DFT results

r²SCAN+rVV10//rev-vdW-DF2 gives the reaction Ru(tmm)(CO)3(g) + H2(g) → Ru(s) + 2 C2H4(g) + 3 CO(g) (tmm: trimethylenemethane) (remark: this method missed its lab check, putting depositions too far uphill) an electronic energy change of the reaction, ΔE of 2.90 eV, a free energy of reaction, ΔG_r, at 200 °C and a partial pressure of 1 bar for each gas of 0.52 eV, a free energy of reaction, ΔG_r, at 300 °C and a partial pressure of 1 bar for each gas of 0.04 eV and a free energy of reaction, ΔG_r, at 400 °C and a partial pressure of 1 bar for each gas of -0.43 eV.
rev-vdW-DF2 gives the reaction Ti(N(CH3)2)2Cl2(g) + 3/2 [AlI3]2(g) + 7/2 H2(g) → TiAl(s) + 2 AlCl(g) + 2 CH3NCH2(g) + 9 HI(g) (remark: this method missed its lab check, putting depositions too far uphill) an electronic energy change of the reaction, ΔE of 15.78 eV, a free energy of reaction, ΔG_r, at 200 °C and a partial pressure of 1 bar for each gas of 10.10 eV, a free energy of reaction, ΔG_r, at 300 °C and a partial pressure of 1 bar for each gas of 9.07 eV and a free energy of reaction, ΔG_r, at 400 °C and a partial pressure of 1 bar for each gas of 8.06 eV.
r²SCAN+rVV10//rev-vdW-DF2 gives the reaction 2 Ru(C6H6)(chd)(g) + 3 SiH3N(CH3)2(g) → Ru2Si3(s) + 2 C6H6(g) + 3 CH3NCH2(g) + 6 C2H2(g) + 8 H2(g) (chd: 1,3-cyclohexadiene) (remark: this method missed its lab check, putting depositions too far uphill) an electronic energy change of the reaction, ΔE of 14.38 eV, a free energy of reaction, ΔG_r, at 200 °C and a partial pressure of 1 bar for each gas of 3.21 eV, a free energy of reaction, ΔG_r, at 300 °C and a partial pressure of 1 bar for each gas of 1.24 eV and a free energy of reaction, ΔG_r, at 400 °C and a partial pressure of 1 bar for each gas of -0.76 eV.
optB88-vdW//rev-vdW-DF2 predicts that the reaction Ru(acac)3(g) + 1/3 Si3H8(g) → RuSi(s) + 17/6 CH3CHO(g) + 37/12 C2H4(g) + 19/6 CO(g) (acac: acetylacetonate) (remark: this method missed its lab check, putting depositions too far uphill) has an electronic energy change of the reaction, ΔE of 4.89 eV, a free energy of reaction, ΔG_r, at 200 °C and a partial pressure of 1 bar for each gas of -1.61 eV, a free energy of reaction, ΔG_r, at 300 °C and a partial pressure of 1 bar for each gas of -2.85 eV and a free energy of reaction, ΔG_r, at 400 °C and a partial pressure of 1 bar for each gas of -4.08 eV.